Calculated properties

Crystal  Space group  Case  Functional  Remark  Result
C16 Al$_{2}$Cu  -  Mg substitutional on Cu (Mg$_\text{Cu}$)  DFT-PBEsol  not checked against measurements  ΔE^f (hydrostatic, ΔV/V$_{0}$ = -1.5%) 127 meV; ΔE^f (hydrostatic, ΔV/V$_{0}$ = +1.5%) -126 meV; change in defect formation energy at -2% biaxial strain in the (001) plane 220 meV; change in defect formation energy at +2% biaxial strain in the (001) plane -189 meV; change in defect formation energy at -1% strain under uniaxial stress along [100] 32 meV; change in defect formation energy at +1% strain under uniaxial stress along [100] -31 meV
Ru(0001)-p(2×2)-O (θ = 1/4, hcp sites)  -  surface Ru atom (bonded to H, O and 9 Ru; 1.2 Å below the adsorbate-free surface's top heavy atom; one of 2 alike) beside reacted SiH2I2 (split into HISi (on O and Ru), H (on Ru) and I (on Ru)), surface coverage 0.99 nm⁻²  PBEsol ΔSCF on r2SCAN+rVV10 geometries  its lab check passed, but had no case like this; other products may be lower  Ru 3d5/2 XPS peak position on a Fermi-referenced binding-energy scale calibrated with one measured line 280.01 eV; ruthenium 3d5/2 core-electron binding energy shift (ΔCEBE) from the same level in the substrate 0.02 eV
splitting of branched (star) C4* into C* and CCC* on Mo$_{3}$Si(110) terminated by Si atoms  -  star-C4: three bare carbon atoms around a fourth  rev-vdW-DF2  this method missed its lab check; the surface itself rearranges  energy barrier for the surface reaction from the adsorbed initial state 0.30 eV
the reaction SiHF2* → SiF2* + H* on Rh(111)  -  -  rev-vdW-DF2  the saddle is mainly another motion than the bond's breaking  Si-H separation at the saddle point for the dissociating bond 1.50 angstrom; magnitude of the imaginary frequency at the transition state in the rigid-slab approximation 29 cm-1; net adsorbate charge at the transition state from Bader analysis 0.27 e; E$_{ZPE}$(TS) − E$_{ZPE}$(IS) -0.01 eV
p(2×2) asymmetric-dimer structure of clean Ge(100)  -  Ge2H6 adsorbed, 10 Pa gas pressure, 1.28 nm² cell  transition-state theory on HSE06-D3(BJ)//r2SCAN+rVV10  not checked against measurements  common logarithm of the fraction of sites occupied by the intact molecule at equilibrium at 250 °C, disregarding reactions -4.8
bare TiN(100)  -  Si atom (bonded to N and 3 C) of intact adsorbed trimethyl(pyrrolidino)silane, coverage 0.86 per nm²  r2SCAN ΔSCF on r2SCAN+rVV10 geometries  not checked against measurements; the hole is probably overscreened in this small cell  core-level Si 2p3/2 binding-energy shift (relative to Si bonded to N and 3 C in gaseous SiMe3(NC4H8), after adding the adsorbate-free surface's work function) -0.46 eV; final-state (screening) part of the Si 2p3/2 shift (relative to Si bonded to N and 3 C in gaseous SiMe3(NC4H8), after adding the adsorbate-free surface's work function) -1.60 eV
H_i defect in amorphous In-Ga-Zn oxide, cation ratio In:Ga:Zn = 1:2:1  -  averaged across sites  DD-PBE0 + transition-state theory with r2SCAN prefactors  a learned potential made the glass; not checked against measurements  lg(k/s⁻¹) of the lowest-barrier H⁺ hop to a different O at 100 °C, charge state +1 3.2; lg(k/s⁻¹) of the lowest-barrier H⁺ hop to a different O at 250 °C, charge state +1 6.0; lg(k/s⁻¹) of the lowest-barrier H⁺ hop to a different O at 400 °C, charge state +1 7.4
NbB2  P6/mmm  Co on Nb's site  PBEsol on r2SCAN geometries  not checked against measurements  solution energy of Co relative to bulk Co and bulk Nb 1.95 eV
hexagonal Pb$_{3}$InZr$_{5}$  P6$_{3}$/mcm, hexagonal  structure optimized with r2SCAN  DFT-HSE06  -  ballistic-limit conductance per cross-sectional area, current crossing the (0001) plane 0.393 ×10¹⁵ S/m²; ballistic-limit conductance per cross-sectional area, current crossing the (10$\bar{1}$0) plane 0.214 ×10¹⁵ S/m²; ballistic-limit conductance per cross-sectional area, current crossing the (11$\bar{2}$0) plane 0.217 ×10¹⁵ S/m²; ballistic-limit conductance per cross-sectional area, current crossing the (10$\bar{1}$1) plane 0.352 ×10¹⁵ S/m²
Ge-Ge bond cleavage by HF in the germanium cluster model GeH$_{2}$F-GeH$_{3}$ in water  -  plus 3 explicit H2O, etchant conc. 1 M, proceeding associatively  ωB97M-V/SMD//B3LYP-D4  this method missed its lab check; the change with temperature is unreliable; ωB97M-V's barriers for Ge and SiGe are far above those from measured etch rates  Gibbs free energy barrier at 80 °C (largest rise from the reactants or any preceding minimum) 146.2 kJ/mol; log10 of the pseudo-first-order Eyring rate constant per bond in s⁻¹ at 80 °C and 1 mol/L etchant -8.8
Mo(CO)6 adsorbed on fluorinated monoclinic HfO2(-111), with 18.3 F per nm²  -  coverage 0.76 per nm², intact  ωB97M-V//r2SCAN+rVV10  not checked against measurements; the surface is metastable, as it has a lower form; a bond of the surface opens  ΔE$_{ads}$ (negative means binding) -0.72 eV
formation of CH$_{3}$CHCH$_{2}$* and an adsorbed hydrogen atom from CH$_{3}$CH$_{2}$CH$_{2}$* on silicon-terminated C49-type TiSi$_{2}$(021) (Miller indices for a < c < b)  -  -  rev-vdW-DF2  this method missed its lab check  energy barrier for the surface reaction from the adsorbed initial state 1.50 eV
reaction in water of the OH⁻ anion with the silicon nitride model compound Si(NH$_{2}$)$_{2}$F-NHSiH$_{3}$ to break the Si–N bond  -  plus 2 explicit H2O, etchant conc. 1 M, proceeding associatively  PBE0-D3(BJ)/SMD//B3LYP-D4  this method missed its lab check  relative Gibbs energy of the post-reaction complex (25 °C, separated reactants as zero) -33.6 kJ/mol
unsupported (011) nanosheet comprising 5 cationic layers of orthorhombic Pbcn-Hf$_{0.5}$Zr$_{0.5}$O$_{2}$  -  indexing cell: 4.9 × 5.7 × 5.2 Å, cation order: alternating Hf/Zr planes, adsorbates: none  HSE06 on r2SCAN+rVV10 geometries  not checked against measurements  bulk energy of the parent phase with respect to monoclinic P21/c bulk 84.1 meV per cation
2H-WS$_{2}$  P6$_{3}$/mmc, hexagonal  Ba substitutional on W (Ba$_\text{W}$)  DFT-HSE06  -  closest barium–sulfur distance, charge state 0 2.64 angstrom; Ba off-site displacement, q = 0 0.76 angstrom; closest barium–sulfur distance, charge state -1 2.66 angstrom; Ba off-site displacement, q = -1 0.59 angstrom
underdense amorphous InGaZnO$_{4}$ of density 5.24 g/cm³  -  O atom (bonded to 1 In, 1 Ga and 1 Zn at 1.83 to 2.02 Å), no defects, quench #2  LAK on r2SCAN geometries  such values missed their lab check; a learned potential made the glass  ¹⁷O quadrupole coupling C_Q (eQV_zz/h) 4.45 MHz
monoclinic (P21/c) ZrO2 with Si on 6.25% of the cation sites  -  clamped to the polar phase's (001) plane at -1% biaxial strain, in its own lowest orientation, one quasi-random Zr30Si2O64 cell  r2SCAN+rVV10  the monoclinic phase is strongly distorted  effective coordination number of silicon 4.0; average bond length of Si 1.661 angstrom; effective coordination number of zirconium 6.5; average bond length of Zr 2.129 angstrom; effective coordination number of oxygen 3.0; average bond length of O 2.073 angstrom
gaseous [InF3]2  -  name: indium trifluoride dimer  ωB97X-D3(BJ)  -  r(In-In) 3.265 angstrom; shortest indium–fluorine distance 1.916 angstrom
monoclinic Al$_{3}$YN$_{4}$  Cm, monoclinic  Ru substitutional on Y (Ru$_\text{Y}$), ordered alloy  DD-RSH-CAM  -  emission FWHM at 300 K for hole capture in charge state 0 0.58 eV
Ti(OMe)4 adsorbed on amorphous SiO2 with 4.1 OH per nm²  -  coverage 0.69 per nm², intact  r2SCAN+rVV10  one small patch, and a learned potential made the glass; the surface is metastable, as it has a lower form  adsorbate charge state from Bader charge analysis (net charge, electron gain negative) -0.05 e; adsorbate-induced shift of the vacuum level -0.76 eV
the gas-phase dissociative ionization e⁻ + In(O)H → InH + O⁺ + 2 e⁻  -  -  PBE0-D3(BJ)//ωB97X-D3(BJ)  not checked against measurements  thermochemical threshold at 0 K 17.07 eV
an isolated pair of neutral Sc and As atoms  -  lowest electronic state found, relative to the separate atoms  scalar-relativistic r2SCAN  not checked against measurements  interatomic potential energy U(r) at r = 2 Å -1.916 eV; interatomic potential energy U(r) at r = 2.2 Å -2.748 eV
β-Si3N4(0001) with 6.0 OH and 6.0 NH per nm²  -  reaction O-H* + Hf(MeCp)2Me(OMe) → O-Hf(MeCp)2(OMe)* + CH4 (Hf(MeCp)2Me(OMe) = methoxo(methyl)bis(methylcyclopentadienyl)hafnium), 1.50 nm² cell, gas at 10 Pa  transition-state theory on optB88-vdW//r2SCAN+rVV10  r2SCAN+rVV10 missed its lab check on sticking probabilities; a lower path may exist; the slab has a lower form; with estimated vibrations  Arrhenius activation energy referenced to the adsorbed state at 250 °C 0.80 eV; log10 of the forward rate constant from the adsorbed state (s⁻¹) at 250 °C 6.4; base-10 logarithm of the reverse rate coefficient in s⁻¹ at 250 °C -9.6; log10 of the probability of reaction per gas-surface collision at 250 °C -2.0
one W atom on free-standing graphene with a single C vacancy, at 2% biaxial tension  -  -  rev-vdW-DF2 on r2SCAN+rVV10 geometries  not checked against measurements; leaving the opening costs more  E$_{b}$ for penetration through the sheet, from the landing site 3.72 eV